{"compound": "a-InGaZnO4 obtained at a quenching rate of 270 K ps⁻¹", "system": "Zn atom (bonded to 5 O; to 4 O without the defect; 2.71 Å from the defect) at interstitial H (charge +1; as a hydroxyl; nearest metals Zn at 2.6 Å, Ga at 2.7 Å, In at 2.7 Å, Zn at 2.7 Å and Zn at 2.8 Å)", "method": "LAK on r²SCAN geometries", "remark": "such values missed their lab check; a learned potential made the glass", "⁶⁷Zn quadrupole coupling C_Q (eQV_zz/h) [MHz]": 23.0}